Within r2SCAN meta-GGA, Sn on the Ta site (Sn_Ta) in M'-TaGdO4 (site fraction 1/4) is found to have a substitution energy of 7.29 eV.

Ta on the Ti site (Ta_Ti) in ordered inverse spinel TiZn2O4 (site fraction 1/4) was studied in r2SCAN meta-GGA, where its substitution energy equals 1.46 eV.

Ca substituting for Ba in Ba2Au3SnSb4 [C222] (1 in 6) was studied in PET-OMAD-S (machine-learned potential), where its substitution energy equals 0.78 eV.

Ga on the Al site (Ga_Al) (site 1 of 3) in tetragonal Al4Pt3IrY2 [#115] (site fraction 1/16) was studied in HSE06 hybrid DFT, where its substitution energy equals 0.40 eV.

Within r2SCAN meta-GGA, V substituting for Pd (next to 5 Pd and 5 Ti) in Ti3Pd5 [P4/mmm] (1 in 20) is found to have a substitution energy of 1.19 eV.

Pb on the Cu site (Pb_Cu) in tetragonal AlInCu2S4 [#121] (site fraction 1/8) was studied in PET-OMAD-S (machine-learned potential), where its substitution energy equals 1.58 eV.

Bi on the Te site (Bi_Te) (site 1 of 2) in monoclinic Zn3SSeTe [#6] (site fraction 1/4) was studied in HSE06 hybrid DFT (remark: doubtful: it includes the strain energy of another functional's geometry), where its substitution energy equals 2.31 eV.

C on the B site (C_B) in orthorhombic Rh2SrB2 [#70] (site fraction 1/12) was studied in r2SCAN meta-GGA, where its substitution energy equals 1.42 eV.

Cl on the N site (Cl_N) (site 3 of 4) in trigonal W3Ta3C2N4 [#156] (site fraction 1/16) was studied in r2SCAN meta-GGA, where its substitution energy equals 6.24 eV.

C substituting for N (site 2 of 4) in Ga5N4As [R3m] (1 in 16) was studied in r2SCAN+SOC (remark: doubtful), where its substitution energy equals 1.17 eV.

Sb substituting for Ge in CaMgGe [P4/nmm] (1 in 8) was studied in TM (remark: doubtful: it includes the strain energy of another functional's geometry), where its substitution energy equals -0.21 eV.

Within DFT (PBEsol), Sc substituting for Zr in Hf3ZrO8 [I-42m] (1 in 5) is found to have a substitution energy of 2.62 eV.

Within r2SCAN meta-GGA, Se substituting for P (site 3 of 3) in Ga8P3As5 [Cm] (1 in 6) (remark: doubtful) is found to have a substitution energy of 0.75 eV.

S on the O site (S_O) (2-fold site) in orthorhombic ZnP2O4H4 [#51] (site fraction 1/16) was studied in r2SCAN+D3(BJ), where its substitution energy equals 2.96 eV.

Bi on the Pb site (Bi_Pb) in triclinic Pb2Tl2Se3 [#2] (site fraction 1/8) was studied in HSE06 hybrid DFT (remark: doubtful: it includes the strain energy of another functional's geometry), where its substitution energy equals 1.12 eV.

S on the Te site (S_Te) in stannite HgCu2SiTe4 (site fraction 1/16) was studied in r2SCAN meta-GGA, where its substitution energy equals -0.43 eV.

Ag on the Ga site (Ag_Ga) in L12 GaFe3 (site fraction 1/8) was studied in r2SCAN meta-GGA, where its substitution energy equals 2.04 eV.

Within optB88-vdW, As on the Si site (As_Si) (5-fold site) in tetragonal Ir4NbY2Si3 [#115] (site fraction 1/12) (remark: doubtful: it includes the strain energy of another functional's geometry) is found to have a substitution energy of 1.01 eV.

Zr on the Ti site (Zr_Ti) in cubic CoFeVTi [#216] (site fraction 1/8) was studied in PET-OMat-S (machine-learned potential), where its substitution energy equals 0.69 eV.

Within DFT (PBEsol), Zn on the Bi site (Zn_Bi) (site 2 of 2) in beta-TaBiO4 (site fraction 1/4) is found to have a substitution energy of 2.13 eV.

Within DFT (PBEsol), Pd substituting for Ir in Sc4Ir2In [R-3m] (1 in 8) is found to have a substitution energy of 0.26 eV.

Ge on the In site (Ge_In) in tetragonal In2AgNaTe4 [#121] (site fraction 1/8) was studied in SOGGA11 (remark: doubtful: it includes the strain energy of another functional's geometry), where its substitution energy equals 1.43 eV.

H on the O site (H_O) (site 2 of 3) in trigonal Mo2Ag6O7F3Cl [#156] (site fraction 1/14) was studied in HSE06 hybrid DFT (remark: doubtful: it includes the strain energy of another functional's geometry), where its substitution energy equals 2.97 eV.

Al on the Si site (Al_Si) (site 4 of 6) in monoclinic Si6Ge5Sn [#6] (site fraction 1/24) was studied in DFT-LDA (remark: doubtful: it includes the strain energy of another functional's geometry), where its substitution energy equals 0.61 eV.

Within r2SCAN+SOC, Re on the Mo site (Re_Mo) in trigonal MoN [#156] (site fraction 1/18) is found to have a substitution energy of 2.06 eV.

Within r2SCAN+rVV10, Sc on the Ta site (Sc_Ta) in trigonal TaSi2 [#153] (site fraction 1/9) is found to have a substitution energy of 0.17 eV.

Within DFT (PBEsol), Pb on the Sb site (Pb_Sb) in tetragonal Ni4La2SbAs3 [#115] (site fraction 1/4) is found to have a substitution energy of 1.13 eV.

Bi on the Sn site (Bi_Sn) in monoclinic SnCaSr2Te4 [#10] (site fraction 1/4) was studied in MACE-MPA-0 (machine-learned potential), where its substitution energy equals 0.55 eV.

Within DFT (PBEsol), Al on the Mg site (Al_Mg) in monoclinic Ag3AuMg [#15] (site fraction 1/6) is found to have a substitution energy of 0.43 eV.

Cu substituting for Pt (site 3 of 4) in MoPt9In2 [P4/mmm] (1 in 18) was studied in PET-MAD-S 1.6 (machine-learned potential), where its substitution energy equals 0.43 eV.

Within DFT-LDA, Si on the Al site (Si_Al) in trigonal Al3In2RhY3 [#157] (site fraction 1/9) (remark: doubtful: it includes the strain energy of another functional's geometry) is found to have a substitution energy of 0.04 eV.

Te on the S site (Te_S) (site 2 of 2) in monoclinic Ge3S2Se [#11] (site fraction 1/8) was studied in optB88-vdW, where its substitution energy equals 0.80 eV.